Compound & Symmetry & Case & Theory & Remark & Result \\
\hline
CaO$_3$Sr$_2$ & P$\bar{3}$m1 & -1.2% biaxial strain in the (0001) plane & PBE & - & min. optical phonon freq. at Γ (imag. as negative) 95.55 cm⁻¹; mean clamped-ion dielectric constant 3.823; long-wavelength refractive index n$_∞$ averaged over polarisation directions 1.955; optical birefringence (extraordinary minus ordinary) 0.011 \\
hafnium ditelluride & P$\bar{3}$m1 & - & optB88-vdW & - & min. optical phonon freq. at Γ (imag. as negative) 95.52 cm⁻¹ \\
Al2PSb & P3m1 & -1% uniaxial strain along [11-20] & PBEsol & - & min. optical phonon freq. at Γ (imag. as negative) 62.34 cm⁻¹ \\
AlInN$_2$ & P3m1 & +0.75% uniaxial strain along [0001] & PBEsol & - & min. optical phonon freq. at Γ (imag. as negative) 142.6 cm⁻¹ \\
PbSi5C4Ge2 & Pmm2 & - & PET-OMat-S (machine-learned potential) & - & min. optical phonon freq. at Γ (imag. as negative) 71.94 cm⁻¹ \\
Cr$_3$MoSi$_4$ & R3 & - & MACE-MPA-0 (machine-learned potential) & - & min. optical phonon freq. at Γ (imag. as negative) 136.2 cm⁻¹ \\
Be$_2$PtRu & P4/mmm & +3.6% shear strain between [100] and [001] & PET-OMAD-S (machine-learned potential) & - & min. optical phonon freq. at Γ (imag. as negative) 109.7 cm⁻¹ \\
O$_6$PbSrTi$_2$ & I4mm & - & MACE-MPA-0 (machine-learned potential) & - & min. optical phonon freq. at Γ (imag. as negative) 37.78 cm⁻¹ \\
NbRu & P$\bar{6}$m2 & on the lattice of MoRu & r2SCAN & doubtful & min. optical phonon freq. at Γ (imag. as negative) 69.74 cm⁻¹ \\
In$_2$N$_5$Sc$_2$Y & R3m & - & SevenNet-l3i5+D3(BJ) (machine-learned potential) & - & min. optical phonon freq. at Γ (imag. as negative) 81.96 cm⁻¹ \\
Cu2O & Pn-3m & +3% uniaxial strain along [111] & PBEsol & - & min. optical phonon freq. at Γ (imag. as negative) 60.76 cm⁻¹ \\
Hf$_3$Se$_{10}$Zr$_2$ & P$\bar{3}$m1 & +1% biaxial strain in the (0001) plane & PBE+D3(BJ) & - & min. optical phonon freq. at Γ (imag. as negative) 14.15 cm⁻¹ \\